First-principles data

compound & system & method & remark & E$_{rel}$ with respect to F_ads [eV] \\
\hline
subsurface interstitial F under the Co/Si-terminated CoSi(100) surface & 1.3 F atoms/nm², most stable site 2.15 to 4.3 Å deep & r²SCAN+rVV10 on rescaled rev-vdW-DF2 geometries & the same calculation in rev-vdW-DF2 missed its lab check on pure metals; the slab may have a lower magnetic state & 6.15 \\
interstitial F atom beneath the ScSi(010) surface with Sc termination & axes c < a < b, the most weakly bound atom of an adsorbed layer of 10.3 F atoms/nm² (6 per cell), with the others left on the surface, most stable site 2.15 to 4.3 Å deep & rev-vdW-DF2 & this method missed its lab check on pure metals & 1.13 \\
Al-terminated γ-TiAl(110) slab with F in a subsurface interstitial position & indices of the four-atom cell, the most weakly bound atom of an adsorbed layer of 4.4 F atoms/nm² (3 per cell), with the others left on the surface, most stable site 2.15 to 5 Å deep & rev-vdW-DF2 & this method missed its lab check on pure metals & 2.51 \\